Relaxed structures from a DFT study of one Ne atom in amorphous Zr2Al2O7

They can include metastable forms, forms that only their symmetry keeps from distorting, and reference structures, such as a clean host or a free molecule. Many lattices were held, and may come from another functional. Learned potentials proposed many of the starting structures, and made any amorphous part.

A cell of the film with one added Ne (20 Al, 1 Ne, 70 O and 20 Zr atoms), relaxed in r2SCAN+rVV10:
111
Lattice="10.8257 0.3642 -0.146 0.3606 10.7993 0.1118 -0.1479 0.1158 10.9302" pbc="T T T"
O 4.215 10.71 0.079
O 1.827 1.608 0.188
O 6.287 4.748 0.225
O 6.779 1.081 0.272
Zr 4.919 8.782 0.263
Al 7.58 10.213 0.306
O 3.493 7.021 0.396
Al 10.784 2.211 0.626
O 0.115 3.714 0.647
Zr 7.346 2.852 0.656
O 9.149 9.678 1.033
Al 7.398 5.768 1.212
Al 4.232 2.615 1.334
O 3.403 4.204 1.344
O 9.109 2.28 1.448
O 1.309 5.988 1.526
O 6.529 9.336 1.514
O 0.431 10.713 1.546
Zr 2.523 10.808 1.461
Al 2.539 7.281 1.933
O 5.77 2.867 2.129
O 8.048 4.441 2.064
O 6.35 6.853 2.066
O 3.653 8.987 2.094
Zr 1.533 4.045 2.337
O 3.432 1.499 2.397
O 0.546 2.226 2.787
O 8.895 7.62 2.823
O 1.349 8.34 2.812
Zr 10.261 9.553 2.809
Al 7.265 8.465 2.864
Zr 9.395 3.393 3.215
O 10.6 5.097 3.153
O 3.685 6.699 3.304
Al 5.42 6.496 3.517
O 2.186 10.767 3.643
O 8.043 9.9 3.719
O 9.892 0.435 3.77
Al 5.998 3.118 3.838
Al 2.976 9.166 3.8
O 2.48 4.449 4.01
Al 3.415 1.088 4.148
O 5.94 4.925 4.207
O 7.534 2.31 4.311
Zr 9.79 6.567 4.316
O 6.129 7.999 4.27
Al 0.624 0.976 4.482
O 8.616 4.896 4.63
O 4.355 10.15 4.566
O 4.791 2.147 4.748
O 10.406 8.632 4.752
Zr 8.197 0.376 4.978
O 10.202 2.542 4.967
Zr 2.756 6 5.141
O 2.574 8.169 5.203
O 2.153 1.799 5.271
Al 5.696 9.357 5.365
O 0.757 6.105 5.643
O 8.374 7.007 5.923
O 6.555 10.819 5.919
Zr 7.194 5.287 5.994
O 0.929 10.562 6.125
O 4.618 6.109 6.283
Zr 0.935 8.521 6.363
Al 9.888 3.087 6.55
Zr 5.494 1.831 6.741
O 5.875 3.84 6.739
O 2.588 4.584 6.717
O 8.793 9.857 6.699
Al 2.132 2.726 6.806
O 8.524 4.027 6.998
O 5.692 8.674 7.022
Ne 3.351 10.061 7.018
Al 8.95 8.154 7.109
O 0.522 3.5 7.203
Al 4.303 4.502 7.261
O 9.771 1.619 7.49
O 10.583 7.661 7.487
O 3.797 2.76 7.629
O 2.347 7.254 7.619
Al 0.446 0.339 7.7
O 7.25 1.423 7.655
Zr 0.794 5.479 7.75
Zr 4.514 7.393 8.039
O 1.806 1.366 8.083
O 4.848 0.535 8.216
O 7.156 5.78 8.244
Zr 7.049 10.161 8.161
O 7.992 8.266 8.541
O 0.758 9.546 8.534
Al 8.393 4.596 8.651
O 4.173 5.375 8.767
Al 8.617 1.617 8.907
O 9.941 5.399 8.878
O 3.683 8.737 9.264
Zr 3.389 1.404 9.455
Al 7.285 7.029 9.503
O 8.048 3.204 9.636
Zr 1.772 7.989 9.608
O 8.588 10.717 9.565
O 1.464 5.852 9.663
O 10.083 1.506 10.011
O 5.573 7.165 9.968
O 6.351 9.589 10.001
O 10.705 8.152 10.395
O 4.276 2.903 10.479
Zr 10.463 10.26 10.574
Zr 4.263 5.304 10.738
Zr 10.564 6.114 10.767
O 8.315 6.471 10.852
O 1.734 9.492 10.968

A cell of the film with one added Ne (20 Al, 1 Ne, 70 O and 20 Zr atoms), relaxed in r2SCAN+rVV10:
111
Lattice="10.8257 0.3642 -0.146 0.3606 10.7993 0.1118 -0.1479 0.1158 10.9302" pbc="T T T"
O 4.232 10.735 0.102
O 1.824 1.609 0.178
O 6.301 4.764 0.201
O 6.794 1.059 0.323
Zr 4.917 8.805 0.251
Al 7.61 10.195 0.27
O 3.493 7.048 0.391
O 10.94 4.08 0.506
Al 10.779 2.212 0.624
Zr 7.338 2.847 0.659
O 9.174 9.667 1.024
Al 7.41 5.763 1.213
Al 4.207 2.648 1.324
O 3.381 4.234 1.308
O 9.106 2.276 1.446
O 6.586 9.243 1.448
O 1.307 5.998 1.539
O 0.436 10.718 1.547
Zr 2.526 10.824 1.47
Al 2.549 7.284 1.943
O 5.742 2.931 2.118
O 8.051 4.431 2.061
O 6.368 6.821 2.099
O 3.679 9.015 2.117
Zr 1.532 4.04 2.34
O 3.377 1.574 2.413
Ne 5.728 0.42 2.811
O 0.532 2.227 2.793
O 8.915 7.583 2.812
O 1.377 8.353 2.828
Zr 10.266 9.545 2.809
Al 7.287 8.429 2.856
Zr 9.392 3.387 3.216
O 10.606 5.087 3.163
O 3.688 6.691 3.302
Al 5.42 6.505 3.538
O 2.179 10.788 3.636
O 8.11 9.855 3.697
O 9.908 0.418 3.784
Al 5.987 3.14 3.833
Al 2.954 9.182 3.818
O 2.494 4.438 4.004
Al 3.381 1.122 4.163
O 5.945 4.935 4.231
O 7.519 2.301 4.286
Zr 9.796 6.555 4.324
O 6.106 8.042 4.256
Al 0.62 0.977 4.487
O 8.625 4.88 4.644
O 4.286 10.183 4.647
O 4.773 2.176 4.75
O 10.425 8.613 4.75
Zr 8.199 0.363 4.963
O 10.183 2.521 4.974
Zr 2.757 5.988 5.139
O 2.591 8.16 5.22
O 2.127 1.826 5.275
Al 5.65 9.375 5.374
O 0.765 6.092 5.649
O 8.358 7.007 5.915
O 6.564 10.82 5.877
Zr 7.204 5.273 6.007
O 0.994 10.539 6.129
O 4.612 6.114 6.285
Zr 0.946 8.503 6.372
Al 9.893 3.068 6.561
Zr 5.484 1.829 6.726
O 5.873 3.838 6.748
O 2.588 4.582 6.723
O 8.797 9.855 6.687
Al 2.133 2.728 6.818
O 8.529 4.004 7.011
O 5.67 8.695 7.02
Al 8.942 8.152 7.102
O 0.521 3.491 7.215
Al 4.303 4.508 7.268
O 9.78 1.588 7.487
O 10.568 7.645 7.483
O 3.799 2.766 7.639
O 2.335 7.249 7.633
Al 0.469 0.318 7.696
O 7.236 1.413 7.66
Zr 0.792 5.474 7.762
Zr 4.494 7.417 8.03
O 1.82 1.35 8.077
Zr 7.035 10.159 8.142
O 4.806 0.509 8.15
O 7.166 5.764 8.248
O 7.972 8.263 8.53
O 0.754 9.534 8.545
Al 8.4 4.579 8.663
O 4.17 5.392 8.766
Al 8.618 1.602 8.901
O 9.944 5.387 8.891
O 3.672 8.777 9.237
Zr 3.395 1.394 9.444
Al 7.283 7.018 9.497
O 8.041 3.184 9.64
Zr 1.779 7.988 9.624
O 8.586 10.706 9.569
O 1.464 5.852 9.673
O 10.08 1.507 10.009
O 5.57 7.19 9.954
O 6.324 9.639 9.97
O 10.713 8.155 10.396
O 4.283 2.899 10.472
Zr 10.481 10.265 10.574
Zr 4.274 5.323 10.732
Zr 10.567 6.119 10.777
O 8.318 6.479 10.852
O 1.75 9.497 10.98

A cell of the film with one added Ne (20 Al, 1 Ne, 70 O and 20 Zr atoms), relaxed in r2SCAN+rVV10:
111
Lattice="10.8257 0.3642 -0.146 0.3606 10.7993 0.1118 -0.1479 0.1158 10.9302" pbc="T T T"
O 6.588 4.757 0.038
O 8.547 6.444 0.024
O 4.267 10.688 0.109
O 1.901 1.599 0.196
Zr 4.954 8.768 0.284
Al 7.649 10.192 0.344
O 3.474 7.098 0.356
O 6.901 1.039 0.512
Al 10.875 2.258 0.512
O 0.237 3.75 0.594
Zr 7.406 2.881 0.66
O 9.235 9.637 1.093
Al 4.281 2.593 1.314
O 3.467 4.207 1.292
O 9.239 2.374 1.369
Al 7.555 5.912 1.445
O 1.328 6.042 1.545
O 6.627 9.173 1.5
O 0.461 10.804 1.518
Zr 2.576 10.802 1.472
O 5.866 6.483 1.745
Al 2.564 7.321 1.924
O 5.79 2.96 2.115
O 3.736 9.014 2.123
O 8.007 4.389 2.152
Zr 1.594 4.09 2.308
O 3.506 1.474 2.402
O 8.365 7.13 2.75
O 1.423 8.474 2.737
O 0.639 2.292 2.818
Zr 10.39 9.797 2.797
Al 7.324 8.569 2.968
O 10.573 5.142 3.065
Zr 9.459 3.369 3.207
O 3.615 6.717 3.344
Al 5.356 6.468 3.424
O 2.186 10.798 3.636
O 8.239 9.869 3.718
O 9.898 0.616 3.799
Al 6.056 3.157 3.819
Al 2.963 9.179 3.813
O 2.484 4.449 4.032
Al 3.455 1.108 4.157
O 5.972 4.966 4.231
O 6.06 8.024 4.153
Zr 9.746 6.521 4.272
O 7.565 2.308 4.355
Al 0.701 1.065 4.493
O 10.425 8.581 4.567
O 4.305 10.162 4.641
O 4.843 2.168 4.728
O 8.689 4.846 4.699
O 10.34 2.667 4.973
Zr 8.222 0.394 5.08
Zr 2.751 5.985 5.19
O 2.541 8.16 5.202
O 2.222 1.817 5.3
Al 5.652 9.332 5.367
O 0.731 6.067 5.635
O 6.595 10.779 5.816
O 8.301 7.025 5.88
Zr 7.208 5.26 6.019
O 0.986 10.521 6.082
Zr 0.886 8.479 6.328
O 4.616 6.093 6.352
Al 9.93 3.1 6.557
Zr 5.511 1.828 6.702
O 8.834 9.799 6.697
O 5.882 3.836 6.79
O 2.603 4.582 6.796
Al 2.168 2.716 6.854
O 8.537 3.982 7.024
O 5.709 8.663 7.01
Al 8.888 8.097 7.131
O 0.549 3.472 7.291
O 9.788 1.55 7.378
Al 4.32 4.508 7.386
O 10.526 7.617 7.432
O 7.291 1.345 7.572
O 2.329 7.257 7.6
Al 0.501 0.299 7.661
O 3.842 2.746 7.664
Zr 0.777 5.477 7.767
O 4.853 0.48 8.116
O 1.866 1.3 8.061
Zr 4.53 7.386 8.062
Zr 7.035 10.131 8.181
O 7.198 5.757 8.261
O 0.752 9.511 8.495
O 7.963 8.239 8.582
Al 8.394 4.535 8.679
Al 8.675 1.569 8.841
O 4.224 5.405 8.905
O 9.917 5.387 8.92
O 3.716 8.783 9.223
Zr 3.459 1.349 9.457
Ne 2.038 3.615 9.542
O 8.079 3.096 9.6
O 1.396 5.962 9.641
Al 7.338 6.955 9.571
Zr 1.822 8.014 9.6
O 8.614 10.718 9.595
O 10.189 1.505 9.901
O 5.632 7.234 9.967
O 6.357 9.697 10.028
O 10.735 8.21 10.389
O 4.44 2.761 10.494
Zr 10.513 10.271 10.557
Zr 10.574 6.172 10.776
Zr 4.556 5.424 10.917
O 1.762 9.565 10.933

A cell of the film with one added Ne (20 Al, 1 Ne, 70 O and 20 Zr atoms), relaxed in r2SCAN+rVV10:
111
Lattice="10.8257 0.3642 -0.146 0.3606 10.7993 0.1118 -0.1479 0.1158 10.9302" pbc="T T T"
O 8.506 6.408 0.017
O 1.846 1.587 0.136
O 6.514 4.725 0.073
O 4.221 10.696 0.104
Zr 4.919 8.769 0.285
Al 7.607 10.216 0.333
O 6.855 1.085 0.404
O 3.432 7.097 0.358
Al 10.836 2.244 0.471
O 0.215 3.726 0.594
Zr 7.418 2.899 0.678
O 9.192 9.653 1.097
O 9.227 2.352 1.391
Al 4.248 2.648 1.382
O 3.469 4.274 1.408
Al 7.52 5.923 1.457
O 1.29 6.042 1.547
O 6.581 9.227 1.512
O 0.434 10.803 1.514
Zr 2.542 10.809 1.468
O 5.839 6.524 1.739
Al 2.519 7.327 1.924
O 5.794 2.913 2.138
O 3.686 9.027 2.117
O 8.004 4.401 2.154
Zr 1.561 4.094 2.336
O 3.432 1.505 2.405
O 8.335 7.152 2.747
O 1.374 8.47 2.75
Zr 10.352 9.82 2.808
O 0.619 2.3 2.853
Al 7.289 8.591 2.964
O 10.543 5.153 3.069
Zr 9.444 3.37 3.226
O 3.578 6.748 3.35
Al 5.321 6.485 3.417
O 2.144 10.798 3.641
O 8.203 9.89 3.725
O 9.861 0.64 3.816
Al 6.028 3.159 3.844
Al 2.921 9.179 3.815
O 2.443 4.464 4.052
Al 3.411 1.107 4.16
O 5.954 4.984 4.202
O 6.031 8.036 4.151
Zr 9.715 6.54 4.275
O 7.543 2.32 4.381
Al 0.671 1.072 4.511
O 10.381 8.604 4.577
O 4.269 10.163 4.633
O 4.806 2.15 4.718
O 8.669 4.853 4.705
O 10.334 2.695 4.994
Zr 8.186 0.403 5.103
Zr 2.707 6.014 5.187
O 2.497 8.181 5.217
O 2.194 1.814 5.317
Al 5.615 9.337 5.365
O 0.686 6.087 5.635
O 6.553 10.785 5.827
O 8.269 7.028 5.884
Zr 7.184 5.255 6.009
O 0.949 10.528 6.099
O 4.561 6.12 6.335
Zr 0.842 8.488 6.343
Al 9.906 3.102 6.578
Zr 5.458 1.819 6.703
O 5.797 3.847 6.659
O 8.79 9.799 6.71
O 2.551 4.59 6.773
Al 2.125 2.723 6.867
O 8.498 3.97 7.032
O 5.668 8.67 7.01
Al 8.851 8.095 7.143
O 0.516 3.471 7.347
Al 4.265 4.521 7.34
O 9.749 1.541 7.371
O 10.492 7.622 7.444
O 7.26 1.354 7.572
O 2.288 7.25 7.612
Al 0.459 0.293 7.685
O 3.785 2.765 7.674
Zr 0.76 5.482 7.778
O 4.814 0.506 8.139
O 1.812 1.312 8.074
Zr 4.497 7.389 8.059
Zr 6.986 10.137 8.186
O 7.165 5.722 8.273
O 0.727 9.5 8.509
O 7.908 8.226 8.582
Al 8.412 4.546 8.681
Al 8.657 1.56 8.845
O 4.204 5.398 8.874
O 9.902 5.43 8.907
Ne 5.946 3.111 9.003
O 3.68 8.775 9.23
Zr 3.348 1.396 9.499
Al 7.295 6.938 9.57
Zr 1.8 7.981 9.617
O 8.578 10.706 9.589
O 8.226 3.125 9.657
O 1.415 5.886 9.659
O 10.183 1.445 9.879
O 5.59 7.217 9.969
O 6.317 9.684 10.032
O 10.705 8.172 10.372
O 4.213 2.857 10.554
Zr 10.479 10.235 10.557
Zr 10.554 6.14 10.781
Zr 4.486 5.407 10.9
O 1.723 9.531 10.953

A cell of the film (20 Al, 70 O and 20 Zr atoms), relaxed in r2SCAN+rVV10:
110
Lattice="10.8257 0.3642 -0.146 0.3606 10.7993 0.1118 -0.1479 0.1158 10.9302" pbc="T T T"
O 6.561 4.75 0.042
O 8.529 6.432 0.025
O 1.896 1.615 0.135
O 4.252 10.703 0.103
Zr 4.931 8.773 0.278
Al 7.635 10.192 0.336
O 3.446 7.097 0.353
O 6.878 1.042 0.489
Al 10.855 2.255 0.484
O 0.226 3.735 0.587
Zr 7.392 2.881 0.658
O 9.228 9.64 1.089
Al 4.261 2.62 1.329
O 3.455 4.231 1.331
O 9.227 2.37 1.36
Al 7.533 5.909 1.447
O 1.302 6.039 1.547
O 6.611 9.176 1.495
O 0.457 10.815 1.499
Zr 2.565 10.814 1.458
O 5.844 6.483 1.746
Al 2.537 7.318 1.922
O 5.78 2.943 2.121
O 7.992 4.383 2.15
O 3.708 9.029 2.113
Zr 1.572 4.09 2.319
O 3.469 1.494 2.398
O 8.343 7.129 2.749
O 1.399 8.474 2.737
O 0.626 2.291 2.821
Zr 10.378 9.812 2.798
Al 7.306 8.569 2.964
O 10.549 5.138 3.062
Zr 9.44 3.359 3.209
O 3.593 6.734 3.346
Al 5.334 6.469 3.423
O 2.162 10.8 3.63
O 8.221 9.872 3.714
O 9.876 0.635 3.801
Al 6.041 3.153 3.825
Al 2.938 9.18 3.81
O 2.463 4.456 4.037
Al 3.435 1.111 4.157
O 5.951 4.965 4.23
O 6.042 8.025 4.15
Zr 9.726 6.521 4.269
O 7.555 2.309 4.356
Al 0.686 1.07 4.499
O 10.403 8.589 4.564
O 4.283 10.163 4.632
O 4.825 2.165 4.731
O 8.666 4.847 4.693
O 10.347 2.692 4.979
Zr 8.196 0.388 5.086
Zr 2.726 5.994 5.191
O 2.513 8.168 5.207
O 2.21 1.813 5.311
Al 5.63 9.335 5.361
O 0.704 6.069 5.635
O 6.571 10.782 5.815
O 8.282 7.019 5.882
Zr 7.189 5.255 6.014
O 0.965 10.52 6.086
O 4.588 6.097 6.348
Zr 0.857 8.477 6.334
Al 9.919 3.097 6.567
Zr 5.481 1.825 6.717
O 8.809 9.791 6.699
O 5.851 3.835 6.788
O 2.576 4.578 6.785
Al 2.146 2.716 6.867
O 8.52 3.979 7.019
O 5.689 8.666 7.005
Al 8.866 8.088 7.139
O 0.533 3.459 7.338
O 9.762 1.539 7.368
Al 4.291 4.513 7.383
O 10.505 7.611 7.441
O 7.267 1.342 7.57
O 2.303 7.249 7.607
Al 0.478 0.293 7.668
O 3.808 2.759 7.694
Zr 0.76 5.466 7.777
O 4.827 0.491 8.126
O 1.839 1.302 8.069
Zr 4.519 7.386 8.06
Zr 7.005 10.129 8.182
O 7.172 5.75 8.259
O 0.736 9.503 8.503
O 7.934 8.232 8.585
Al 8.371 4.531 8.674
Al 8.652 1.559 8.835
O 4.202 5.412 8.896
O 9.886 5.392 8.918
O 3.697 8.775 9.223
Zr 3.402 1.395 9.48
O 8.066 3.091 9.597
O 1.409 5.886 9.647
Al 7.316 6.945 9.574
Zr 1.815 7.981 9.608
O 8.595 10.707 9.591
O 10.171 1.489 9.885
O 5.611 7.228 9.97
O 6.334 9.693 10.027
O 10.733 8.184 10.375
O 4.384 2.831 10.501
Zr 10.505 10.255 10.545
Zr 10.559 6.145 10.773
Zr 4.525 5.408 10.906
O 1.749 9.553 10.931

A cell of the film with one added Ne (20 Al, 1 Ne, 70 O and 20 Zr atoms), relaxed in r2SCAN+rVV10:
111
Lattice="10.8683 -0.01 0.0486 -0.01 10.9929 -0.0074 0.0486 -0.0073 10.4312" pbc="T T T"
Al 2.064 6.792 0.188
O 5.615 10.253 0.183
Al 2.637 1.576 0.322
O 3.825 6.145 0.274
O 0.256 7.182 0.338
O 2.466 8.542 0.327
Zr 7.618 10.089 0.357
O 2.017 3.176 0.954
O 10.826 4.619 1.043
O 9.442 9.072 1.136
O 6.886 3.926 1.233
Al 7.226 6.576 1.408
Zr 3.907 10.007 1.435
O 3.893 1.225 1.568
Zr 0.668 9.187 1.605
Zr 8.26 2.397 1.738
Al 10.611 6.165 1.852
O 7.686 0.359 1.954
O 1.871 6.067 2.014
O 8.871 6.484 1.998
O 7.088 8.327 1.952
Zr 3.966 5.925 2.193
O 4.296 8.096 2.233
O 2.04 10.394 2.192
O 10.205 2.376 2.427
Zr 1.04 3.645 2.596
O 4.53 3.974 2.574
O 6.063 6.027 2.665
Al 4.537 2.189 2.843
Al 6.319 4.211 2.95
O 0.127 7.632 2.974
O 5.288 10.426 2.993
Zr 8.887 8.438 3.147
O 6.318 2.135 3.168
O 10.318 10.062 3.246
O 8.092 3.907 3.421
Al 6.85 0.256 3.563
O 10.659 5.193 3.633
O 1.409 1.973 3.762
Zr 5.542 8.482 3.755
Zr 10.537 0.919 3.881
O 8.537 1.302 4.148
O 2.312 4.386 4.147
O 3.534 6.628 4.185
O 7.408 9.535 4.187
Al 8.999 5.153 4.29
Zr 1.428 6.44 4.34
O 3.932 1.957 4.447
O 8.462 6.814 4.56
Ne 2.149 10.369 4.637
O 6.009 4.201 4.874
Zr 7.415 2.644 5.241
Al 2.402 2.751 5.165
O 4.476 9.472 5.249
O 6.421 0.641 5.354
Zr 4.402 5.287 5.457
O 5.913 7.155 5.488
O 1.411 8.064 5.569
O 10.715 0.315 5.842
O 8.745 4.316 5.853
O 9.181 8.852 5.86
Zr 4.388 0.597 5.974
Al 7.709 7.558 6.023
O 0.734 2.962 6.051
O 1.221 5.736 6.294
O 2.519 1.31 6.394
O 3.437 3.831 6.399
Zr 0.149 9.37 6.51
Zr 7.963 10.504 6.695
O 8.267 1.65 6.798
Al 0.813 1.364 6.961
O 3.737 6.49 6.981
Zr 4.719 8.462 6.999
O 6.862 8.852 7.027
Al 0.882 4.276 7.186
O 5.056 1.958 7.365
Al 1.885 7.083 7.357
Al 8.76 4.853 7.54
O 8.042 6.51 7.51
O 4.636 10.399 7.674
O 0.236 7.767 7.888
O 2.758 8.618 7.876
O 1.162 10.753 7.943
Al 3.77 3.187 8.072
O 9.608 9.971 8.104
O 10.461 1.779 8.329
O 10.34 4.596 8.27
O 7.617 3.899 8.439
O 1.889 3.536 8.451
O 7.2 0.064 8.557
O 5.311 7.362 8.697
Zr 8.28 1.894 8.829
O 4.906 4.481 8.806
Al 4.078 6.058 8.894
O 2.24 6.235 8.935
Al 6.999 7.084 8.874
Zr 5.146 0.715 9.183
Al 2.195 9.692 9.163
Al 10.73 0.26 9.323
O 3.77 2.176 9.504
Zr 9.983 8.273 9.491
O 7.968 8.305 9.639
O 6.532 2.167 9.937
Zr 0.354 3.287 9.915
Al 6.472 4.081 9.859
O 0.509 9.714 9.996
O 3.216 10.852 10.014
O 9.127 0.4 10.196
O 6.956 5.921 10.205
O 0.951 1.304 10.315
O 9.191 2.923 10.423

A cell of the film with one added Ne (20 Al, 1 Ne, 70 O and 20 Zr atoms), relaxed in r2SCAN+rVV10:
111
Lattice="10.8683 -0.01 0.0486 -0.01 10.9929 -0.0074 0.0486 -0.0073 10.4312" pbc="T T T"
Al 2.075 6.815 0.206
O 5.617 10.269 0.188
Al 2.648 1.601 0.32
O 3.817 6.144 0.28
O 2.495 8.567 0.334
Zr 7.614 10.102 0.347
O 0.296 7.242 0.4
O 2.033 3.21 0.93
O 10.86 4.649 1.031
O 9.43 9.068 1.135
O 6.902 3.92 1.22
Al 7.205 6.588 1.423
Zr 3.903 10.007 1.457
O 3.852 1.215 1.597
Zr 0.685 9.193 1.645
Zr 8.277 2.393 1.722
Al 10.62 6.182 1.876
O 7.689 0.355 1.953
O 1.88 6.093 2.045
O 8.864 6.477 2.011
O 7.081 8.331 1.966
Zr 3.976 5.923 2.198
O 4.325 8.084 2.222
O 10.213 2.4 2.431
O 2.096 10.273 2.389
O 4.539 3.964 2.546
Zr 1.057 3.663 2.58
O 6.066 6.016 2.682
Al 4.545 2.186 2.838
Al 6.323 4.201 2.936
O 0.109 7.649 3.003
O 5.298 10.428 3.003
Zr 8.876 8.45 3.144
O 6.326 2.132 3.156
O 10.296 10.096 3.217
O 8.092 3.906 3.406
Al 6.863 0.253 3.563
O 10.667 5.202 3.629
O 1.442 1.966 3.703
Zr 5.532 8.484 3.763
Zr 10.557 0.932 3.886
O 8.548 1.304 4.142
O 2.336 4.385 4.144
O 3.54 6.633 4.188
O 7.412 9.535 4.201
Al 8.99 5.17 4.26
Zr 1.438 6.464 4.337
O 3.964 1.967 4.447
O 8.458 6.828 4.564
O 5.994 4.193 4.868
Al 2.411 2.711 5.128
Zr 7.416 2.645 5.222
O 4.408 9.468 5.233
O 6.428 0.633 5.354
Zr 4.372 5.257 5.452
O 5.898 7.17 5.488
O 1.418 8.093 5.565
O 10.72 0.285 5.835
O 8.728 4.32 5.817
Zr 4.376 0.562 5.942
O 9.179 8.856 5.895
O 0.743 2.919 6.005
Al 7.696 7.563 6.027
O 2.49 1.216 6.297
O 1.225 5.738 6.282
O 3.41 3.796 6.39
Zr 0.156 9.361 6.533
Zr 7.957 10.506 6.696
O 8.264 1.663 6.795
Al 0.817 1.335 6.949
O 3.721 6.468 6.984
Zr 4.694 8.452 6.987
O 6.842 8.865 7.019
Al 0.907 4.239 7.128
O 5.021 1.937 7.355
Al 1.874 7.066 7.381
Al 8.755 4.847 7.498
O 8.011 6.502 7.505
O 4.627 10.386 7.669
O 0.227 7.75 7.914
O 2.744 8.604 7.892
O 1.171 10.752 7.961
Al 3.779 3.18 8.069
O 9.619 9.974 8.143
O 10.351 4.52 8.175
O 10.474 1.764 8.322
O 1.899 3.501 8.416
O 7.625 3.926 8.452
O 7.209 0.069 8.56
O 5.286 7.375 8.686
Zr 8.292 1.915 8.823
O 4.898 4.482 8.793
Al 4.07 6.056 8.9
Al 6.971 7.089 8.88
O 2.226 6.222 8.957
Zr 5.148 0.709 9.166
Al 2.204 9.695 9.18
Al 10.736 0.271 9.341
O 3.795 2.189 9.518
Zr 9.983 8.309 9.518
O 7.958 8.305 9.639
O 6.534 2.173 9.918
Zr 0.374 3.299 9.893
Al 6.456 4.088 9.857
Ne 9.311 5.884 9.874
O 0.523 9.741 10.034
O 3.21 10.867 10.034
O 9.127 0.438 10.215
O 6.849 5.945 10.232
O 0.956 1.323 10.333
O 9.215 2.953 10.41

A cell of the film with one added Ne (20 Al, 1 Ne, 70 O and 20 Zr atoms), relaxed in r2SCAN+rVV10:
111
Lattice="10.8683 -0.01 0.0486 -0.01 10.9929 -0.0074 0.0486 -0.0073 10.4312" pbc="T T T"
O 0.919 1.341 0.026
Al 2.052 6.827 0.191
O 5.656 10.213 0.22
O 3.847 6.268 0.267
Al 2.663 1.673 0.383
O 0.267 7.264 0.38
O 2.505 8.596 0.357
Zr 7.665 10.014 0.548
O 2.012 3.294 0.921
O 10.753 4.698 1.027
O 6.5 3.792 1.179
O 9.42 8.965 1.209
Zr 3.914 10.073 1.513
Al 7.334 6.667 1.602
O 3.726 1.236 1.744
Zr 8.207 2.508 1.748
Zr 0.708 9.215 1.655
O 7.733 0.49 1.948
Al 10.673 6.249 1.885
O 1.88 6.083 1.996
Zr 4.021 6.073 2.189
O 7.163 8.401 2.152
O 8.93 6.462 2.343
O 4.418 8.17 2.273
O 10.219 2.508 2.383
O 2.161 10.169 2.499
Zr 1.067 3.742 2.594
O 4.389 4.063 2.684
O 6.082 6.022 2.699
Al 4.455 2.253 2.926
Al 6.227 4.182 2.982
O 5.328 10.516 3.024
O 6.231 2.188 3.091
O 0.188 7.729 3.059
O 10.332 10.284 3.06
O 8.025 4.044 3.263
Zr 9.005 8.581 3.376
Al 6.844 0.476 3.585
O 10.727 5.26 3.614
O 1.427 2.057 3.714
Zr 5.624 8.589 3.798
Zr 10.526 1.049 3.894
Al 8.969 5.353 4.02
O 8.521 1.52 4.091
O 3.478 6.637 4.157
O 2.304 4.414 4.284
O 7.442 9.788 4.265
Zr 1.437 6.463 4.418
O 3.929 2.039 4.538
O 8.367 6.929 4.678
O 5.975 4.151 4.874
Al 2.355 2.717 5.199
O 4.461 9.468 5.249
O 6.382 0.828 5.383
Zr 4.264 5.159 5.371
O 9.514 9.094 5.41
Zr 7.585 2.781 5.475
O 5.731 7.015 5.451
O 8.91 4.491 5.63
O 0.106 0.329 5.694
O 1.554 8.063 5.665
Zr 4.381 0.56 5.949
O 0.73 2.934 6.101
Al 7.401 7.173 6.109
O 2.509 1.222 6.338
O 1.161 5.729 6.354
Zr 8.008 10.356 6.426
O 3.316 3.815 6.519
Zr 0.263 9.413 6.492
O 8.592 1.335 6.603
O 6.883 8.702 6.836
Al 0.846 1.34 6.991
O 3.678 6.425 6.987
Zr 4.68 8.362 6.984
Ne 5.978 5.025 7.102
Al 1.001 4.228 7.241
Al 8.89 4.765 7.395
Al 1.86 7.058 7.408
O 4.837 1.876 7.496
O 7.746 3.443 7.607
O 8.03 6.354 7.594
O 4.608 10.293 7.645
O 9.568 9.817 7.849
O 0.252 7.782 7.933
O 2.798 8.546 7.999
O 1.196 10.772 8.021
Al 3.687 3.121 8.168
O 7.117 0.06 8.262
O 10.392 4.51 8.286
O 10.496 1.731 8.373
O 1.891 3.315 8.536
Zr 8.322 1.714 8.639
O 5.408 7.231 8.626
Al 4.056 6.055 8.899
O 4.75 4.426 8.957
O 2.2 6.141 8.972
Al 7.085 7.031 9.03
Zr 5.233 0.54 9.115
Al 2.24 9.697 9.221
Al 10.842 0.315 9.431
Zr 9.95 8.406 9.461
O 7.934 8.481 9.516
O 6.615 1.997 9.805
O 4.098 2.319 9.854
O 9.145 0.128 10.039
Zr 0.254 3.309 9.984
O 0.539 9.747 10.044
O 3.228 10.955 10.024
Al 5.603 3.4 10.178
O 9.114 2.804 10.356
O 7.302 6.097 10.431
